Calculated properties

Formula & Space group & Functional & Result \\
\hline
orthorhombic Ti2RhPt5 & No. 55 & DFT (r2SCAN) & CIELAB lightness L* 83; CIE a* 1; color parameter b* -5; C* (CIELAB color) 5 \\
tetragonal Zr2TaIn & No. 123 & DFT (r2SCAN) & number of 4d electrons per zirconium atom in filled states 3.1; centroid of the occupied Zr 4d PDOS (E_F = 0) -1.45 eV; number of 5d electrons per tantalum atom in filled states 4.0; centroid of the occupied Ta 5d PDOS (E_F = 0) -1.15 eV; number of 5s electrons per indium atom in filled states 1.1; centroid of the occupied In 5s PDOS (E_F = 0) -5.94 eV \\
cubic TlBi3F10 & No. 225 & hybrid DFT (HSE06) & theoretical E_g 5.8 eV \\
trigonal Eu3O(OH)4 & No. 164 & r2SCAN+rVV10 & bare plasma frequency ω_pl 0.63 eV; r.m.s. Fermi speed 1.04 ×10⁵ m/s; ρ_0λ product 196 ×10⁻¹⁶ Ω m²; lowest plasma frequency ω_p 0.32 eV; ω_p,max 0.74 eV; electrical resistivity times electron mean free path (ρ·λ) for transport along the best axis 140 ×10⁻¹⁶ Ω m² \\